DFT results

crystal  space group  case  theory  remark  result  lab value
AsCu3S4  I-42m, tetragonal  P = 3 GPa  LDA  -  DOS near EF (about ±0.2 eV) 0.095 states/eV per atom  -
D03 Fe3Ge  -  +1% axial strain in the [111] direction  MACE-MPA-0 (machine-learned potential)  -  energy relative to the unstrained structure 1.053 meV atom⁻¹; uniaxial stress (tension positive) 2.787 GPa  -
lithium silver fluoride (Li2AgF3)  P-3m1, trigonal  P = 4.5 GPa  LAK  -  average volume per atom 10 Å^3/atom  -
intermetallic TaMnNi5Rh  Pmmm, orthorhombic  +1.6% axial strain in the [010] direction  PET-OMat-S (machine-learned potential)  -  energy relative to the unstrained structure 2.383 meV atom⁻¹; uniaxial stress (tension positive) 3.748 GPa  -
cubic lead hafnium oxide  -  -  LDA (VWN)  -  electron effective mass m* 0.26 m_0  -
monoclinic tetrabromomethane  -  P = 2 GPa  r2SCAN+D3(BJ)  -  unit-cell parameter a 20.16 angstrom; b lattice parameter 11.22 angstrom; lattice parameter c 19.76 angstrom; crystal density 4.268 g/cm3; average nearest-neighbour interatomic distance 1.937 angstrom; minimum first-shell coordination distance d_min of C 1.933 angstrom  CBr4 (C2/c) at ambient pressure: density = 3.42 g/cm³
strontium lead hydride (Sr2PbH8)  C2/m, monoclinic  -  HSE06  -  calculated direct gap Eg,dir 2.450 eV  -
AcLaTl2Te3Se  C2/m  Cm order with 42% unlike pairs  B3LYP  doubtful: it includes the strain energy of another functional's geometry  energy relative to the ordered Pm structure -1.151 meV atom⁻¹  -
AgAu7CuSn2  Cm  -  r2SCAN  -  unit-cell parameter a 14.63 angstrom; b lattice parameter 4.380 angstrom; lattice parameter c 6.434 angstrom; crystal density 14.40 g/cm3; average nearest-neighbour interatomic distance 2.734 angstrom; cell angle beta (conventional cell) 90.64 deg  -
BaO12Sc2Te4  P-1, triclinic  -1.2% axial strain in the [100] direction  PBEsol  -  average volume per atom 16 Å^3/atom  -
TiSiGe  Amm2  +0.75% biaxial strain in the (010) plane  r2SCAN  -  average volume per atom 15 Å^3/atom  -
PSeSiTeY4  Imma, orthorhombic  ordered C2/m structure with 50% unlike-atom pairs  HSE06  -  calculated VBM–CBM gap 0.0 eV  -
calcium cobalt ruthenium germanide (CaCoRuGe2)  I-4m2, tetragonal  +0.8% axial strain in the [001] direction  r2SCAN  -  calculated VBM–CBM gap 0.0 eV  -
tantalum niobium oxide (Ta3NbO10)  P1, triclinic  [100] axis strained by +3%, remaining dimensions unchanged  mTASK  -  calculated VBM–CBM gap 4.0 eV  -
Al4As4InSb  I-4m2, tetragonal  -  PBEsol  -  lowest optical-branch frequency at the BZ center (negative for an imaginary mode) 50.77 cm-1  -
PdPt6Ni5  Immm  -  EAM (force field)  -  modulus of rigidity (Hill average) 58.26 GPa; polycrystalline Young's modulus (Hill) 160.9 GPa; Poisson's ratio (Hill) 0.381; polycrystalline longitudinal elastic wave velocity vl 4.256 km/s; transverse sound velocity vt of the polycrystalline aggregate 1.869 km/s; θD^el 267.0 K  -